DFT results

Q: What does HSE06 on r2SCAN geometries give for an In atom (bonded to 6 O; 3.39 Å from the defect) at interstitial H (charge -1; as H on metal; nearest metals In at 1.8 Å, In at 1.9 Å, Zn at 2.6 Å, Ga at 2.8 Å and In at 3.4 Å) in InGaZnO4 in a low-density amorphous state at 5.24 g/cm³ (remark: such values missed their lab check, which had only other elements; a learned potential made the glass; usually not the lowest form at this charge; includes a lasting rearrangement of the glass)?
A: The QCC C_Q for In-115 is 83 MHz.